Q: What does AM05+SOC give for half-Heusler MgAuSn?
A: The near-Fermi-level density of states (DOS, window half-width ≈ 0.2 eV) is 0.340 states/eV per atom and the Fermi velocity averaged over the Fermi surface is 9.540 10⁵ m/s.

Q: What does DFT (LDA) give for TaV2Mo3 (Cmmm)?
A: The near-Fermi-level density of states (DOS, window half-width ≈ 0.2 eV) is 0.656 states/eV per atom.

Q: What does DFT-HSE06 give for LaNi2Ge2 (I4/mmm)?
A: The near-Fermi-level density of states (DOS, window half-width ≈ 0.2 eV) is 0.561 states/eV per atom.

Task: estimate the DFT-r2SCAN result for CrB-type YSi (Cmcm) (-0.8% uniaxial strain along [100]).
Answer: near-Fermi-level density of states (DOS, window half-width ≈ 0.2 eV) 0.486 states/eV per atom, Fermi velocity averaged over the Fermi surface 4.705 10⁵ m/s, energy difference ΔE with respect to the unstrained lattice 0.675 meV per atom and applied uniaxial stress (σ > 0 for tension) -1.192 GPa

Task: estimate the LDA+SOC result for CoPdNi2 (R3m, no. 160).
Answer: near-Fermi-level density of states (DOS, window half-width ≈ 0.2 eV) 1.357 states/eV per atom, largest single-site spin moment (m_max) 1.735 μ_B and maximum absolute local orbital moment 0.086 μ_B

Q: What does DFT-PBEsol give for Nb4Ti3Mo2 (P-3m1, no. 164)?
A: The near-Fermi-level density of states (DOS, window half-width ≈ 0.2 eV) is 1.464 states/eV per atom, the G_VRH is 39.06 GPa, the VRH Young's modulus is 109.1 GPa, the elastic stiffness c11 is 221.1 GPa, the elastic stiffness c12 is 137.1 GPa and the elastic stiffness c13 is 160.9 GPa.

Q: What does DFT (LDA) give for D022 VPt3 (I4/mmm) (+1% biaxial strain in the (100) plane)?
A: The near-Fermi-level density of states (DOS, window half-width ≈ 0.2 eV) is 1.013 states/eV per atom, the Fermi velocity averaged over the Fermi surface is 2.941 10⁵ m/s, the spin polarization near EF is 17.49 % and the largest single-site spin moment (m_max) is 0.371 μ_B.
Experimentally, unstrained VPt3 (phase not stated) has an ordered moment of 1 μB (for V, 1.7 K, atomically ordered).

Task: estimate the DFT-r2SCAN result for HfTi3CN3 (Pm-3m, no. 221).
Answer: near-Fermi-level density of states (DOS, window half-width ≈ 0.2 eV) 0.345 states/eV per atom, G_VRH 204.8 GPa, VRH Young's modulus 495.7 GPa, elastic stiffness c11 617.9 GPa, elastic stiffness c12 119.1 GPa and elastic stiffness c44 179.4 GPa

Task: estimate the GAM result for 3R-NbS2 (R3m, no. 160) (+1.5% shear strain between [11-20] and [0001]).
Answer: near-Fermi-level density of states (DOS, window half-width ≈ 0.2 eV) 0.969 states/eV per atom and Fermi velocity averaged over the Fermi surface 2.084 10⁵ m/s

Task: estimate the DFT-r2SCAN result for Ti2CoAl3 (P4/mmm, no. 123) (on the lattice of Mn2CoAl3).
Answer: near-Fermi-level density of states (DOS, window half-width ≈ 0.2 eV) 0.711 states/eV per atom

Task: estimate the HISS result for CaYZn2Ga4 (Amm2, no. 38) (on the lattice of CaYAu2Ga4).
Answer: near-Fermi-level density of states (DOS, window half-width ≈ 0.2 eV) 0.261 states/eV per atom

Q: What does DFT-r2SCAN give for Ni5Ag (P4/mmm, no. 123)?
A: The near-Fermi-level density of states (DOS, window half-width ≈ 0.2 eV) is 1.130 states/eV per atom, the spin polarization near EF is -72.12 % and the largest single-site spin moment (m_max) is 0.799 μ_B.

Task: estimate the DFT-PBEsol result for AgCu2Sn (I-4m2).
Answer: near-Fermi-level density of states (DOS, window half-width ≈ 0.2 eV) 0.275 states/eV per atom, Fermi velocity averaged over the Fermi surface 9.472 10⁵ m/s, G_VRH 21.28 GPa, VRH Young's modulus 60.19 GPa, elastic stiffness c11 131.2 GPa and elastic stiffness c12 122.5 GPa

Task: estimate the DFT-HSE06 result for Ti2Pt2Ag2InAl (P-4m2, no. 115).
Answer: near-Fermi-level density of states (DOS, window half-width ≈ 0.2 eV) 0.308 states/eV per atom

Q: What does r²SCAN+rVV10 give for Ta2IrCo3 (R-3m, no. 166)?
A: The near-Fermi-level density of states (DOS, window half-width ≈ 0.2 eV) is 0.913 states/eV per atom, the spin polarization near EF is -16.14 % and the largest single-site spin moment (m_max) is 1.619 μ_B.

Task: estimate the DFT-PBEsol result for FeNi2Te4 (C2/m).
Answer: near-Fermi-level density of states (DOS, window half-width ≈ 0.2 eV) 0.815 states/eV per atom